Calculated properties

Crystal & Space group & Theory & Result \\
\hline
In6MoO12 & R-3 & HSE06@PBE & calculated minimum vertical band gap 3.736 eV \\
Ru$_2$Ni & P-3m1, No. 164 & r2SCAN & mass per unit volume 11.31 g cm⁻³; mean nearest-neighbor separation 2.602 Å; lattice parameter a 2.644 Å; cell length c 6.328 Å; average distance from the Ru site to its 12 nearest neighbors 2.624 Å \\